Calculated properties

## gas-phase dissociation RuMeF3 → RuF3 + CH3
r2SCAN-D4//ωB97X-D3(BJ) results
remark: not checked against measurements; a ground state's spin is unsure
bond cleavage energy at 0 K: 2.13 eV

## a-In-Ga-O (In:Ga = 2:1) containing an O_i defect, site relaxing to a peroxide at q = 0, first O: d(O–Ga) = 2.07 Å, d(O–In) = 2.31, 2.55 Å, second O: d(O–In) = 2.14, 2.19 Å, EF = E_CBM, μ_O = ½E(O2)
HISS results
remark: a learned potential made the glass; not checked against measurements, and a related check on crystals missed; one site in one model
formation energy in charge state 0: 0.75 eV
formation energy in charge state -2: -1.50 eV

## disordered RuO2 adlayer on Ru(0001) with surface OH coverage of 3.8 per nm² (model of native RuOx on Ru), reaction [C6H6N]* + HfCl4 → Cl* + [C6H6N]HfCl3 at a full inhibitor layer of aniline (bound by aniline + OH* → C6H6N* + H2O; 3.8 per nm²), supercell area 1.57 nm², p_gas = 10 Pa
transition-state theory on optB88-vdW//r2SCAN+rVV10 results
remark: not checked against measurements; from a constrained structure, not a true saddle; its electronic state is in doubt; one patch of a glass that a learned potential made; the products lie above the transition state; with estimated vibrations
log10(net TOF / s⁻¹) at 150 °C, without competing reactions: -7.3
log10(net TOF / s⁻¹) at 250 °C, without competing reactions: -6.2
log10(net TOF / s⁻¹) at 350 °C, without competing reactions: -5.5

## wurtzite Al0.75Sc0.25N carrying Be on the cation sublattice at 2.08% site occupancy and O on the anion sublattice at 2.08% site occupancy, stress-free, Al35Sc12BeN47O SQS supercell, one configuration
HSE06 results
remark: not checked against measurements
lattice parameter a: 3.222 Å
unit-cell edge c: 4.981 Å

## an adlayer of CH3 on Al-terminated γ-TiAl(110), 1.37 nm² cell
RPBE//rev-vdW-DF2 results
remark: not checked against measurements; the surface itself rearranges; at best metastable in rev-vdW-DF2; may be far too high, as forms that rebuild the surface were set aside
adsorption energy per adsorbate averaged over the adlayer, 12.4 per square nanometre, negative if bound: -1.07 eV

## amorphous InGaZnO4 with a low mass density of 5.53 g cm⁻³, Ga atom (bonded to 4 O; 2.27 Å from the defect) at interstitial H (charge +1; as a hydroxyl; nearest metals Ga at 2.3 Å, Ga at 2.3 Å, Zn at 2.5 Å, In at 2.9 Å and In at 3.0 Å)
r²SCAN results
remark: not checked against measurements; a learned potential made the glass; includes a lasting rearrangement of the glass; without the cell's charged background, about 0.2 eV higher per unit of positive charge; with the core hole its sign may differ
initial-state Ga 1s core-level shift (CLS) from the mean Ga binding energy in the defect-free film: 0.17 eV
initial-state Ga 1s core-level shift (CLS) from the same atom's binding energy in the pristine structure: 0.07 eV

## Si4O5N2/Si(001) interface with a nearby nitrogen vacancy, 3.4 Å from interface 1 in a-Si4O5N2, coordinated by 3 Si
TASK results
remark: one site in one model; the defect moves or rebonds away from this site; includes a wider rearrangement of the stack; the same calculation in HSE06 missed its lab check
disproportionation energy U_eff for 2 D^q → D^(q+1) + D^(q−1), q = 0: 0.52 eV

## gas-phase reaction (ZnCl2)2 → 2 ZnCl2
ωB97M-V//ωB97X-D3(BJ) results
remark: not checked against measurements
bond cleavage energy at 0 K: 0.89 eV

## elementary step Pt(CH3)2(CO)2* → Pt(CH2)(CH3)(CO)2* + H* on the Si-terminated (011) surface of PtSi (axes b < a < c)
RPBE//rev-vdW-DF2 results
remark: the barrier may be too low, as DFT didn't follow the whole path; it probably has a faster way to split
ETS − EIS, with the adsorbed reactant as initial state: 0.82 eV
transition-state energy referenced to the vapour-phase reactant: 0.62 eV

## CO2 adsorbate on the clean (111) surface of iridium, molecular adsorption, coverage 0.98 nm⁻²
r2SCAN+rVV10 results
remark: this method missed its lab check
adsorption energy, negative when adsorption is favourable: -0.26 eV

## beta-Ga2O3 (space group C2/m), C on O's site, charge +1, spin 1/2, on the O site with 3 Ga at a mean 1.87 Å, about Cs symmetry, nucleus: Ga with 5 O at 1.91 to 2.10 Å and 1 C at 2.27 Å, 2.27 Å from the atom with the most spin
HSE06 results
remark: this charge is never the stable one; the isotropic part lacks core polarization
⁶⁹Ga isotropic hyperfine coupling: 220 MHz
Ga-69 dipolar hyperfine constant A_dip (A∥ = A_iso + 2A_dip): 29.6 MHz

## Ge_S in a puckered GeS single layer without substrate
rev-vdW-DF2 results
remark: the same atoms are lower as another defect; not checked against measurements
formation energy when neutral (from diamond-structure Ge and α-S): 2.29 eV
E_form of the neutral defect, Ge-rich: 1.83 eV
E_form of the neutral defect, S-rich: 2.75 eV

## gaseous Hf(NHSiH2NHSiH2Cl)Cp2Cl
ωB97X-D3(BJ) results
net dipole moment: 2.43 D

## hydrogenated amorphous silicon carbonitride (SiCN:H) with 21% H (modelled as Si46N32C26H28), reaction Si-C + H2O → Si-OH + H-C of one molecule with one Si-C bond, at one 2.08 Å bond picked as typical, with the attacked Si bonded to 1 H, 1 N and 2 C, and the leaving C to 1 H and 3 Si at angles of 93°, 120° and 138° to the bond, at the transition state
r2SCAN+rVV10 results
remark: the glass is a bond-switching model
imag. freq. (rest of host fixed): 173 cm⁻¹
Si–C distance (attacked atom to leaving atom): 3.25 Å
distance between the attacked Si and the O of the molecule: 1.89 Å
r(O_mol···H_transferred): 0.99 Å
internuclear distance r from the migrating H to the leaving-group C: 1.99 Å

## bare RuAl(110), Co atom (bonded to 3 C and N, and to 2 Al and Ru of the surface) of intact adsorbed Co(CO)3(NO), coverage 1.00 per nm²
RPBE ΔSCF on r2SCAN+rVV10 geometries results
remark: not checked against measurements; at best metastable, as a reacted form is lower; less sure for a transition metal in a compound
ΔBE(Co 2p3/2) vs. Co bonded to N and 3 C in Co(CO)3(NO)(g) (adsorbate-free surface work function added): -3.97 eV

## hydroxylated monoclinic HfO2(-111) with 2.3 terminal and 2.3 bridging OH/nm², reaction O-H* + Ti(OiPr)4 → O-Ti(OiPr)3* + iPrOH (first ligand exchange), A = 1.31 nm² per surface cell
r2SCAN+rVV10 results
remark: this method missed its lab check on barriers; includes a rearrangement after desorption
Ea,overall incl. desorption (largest energy increase from any state to a later one): 0.73 eV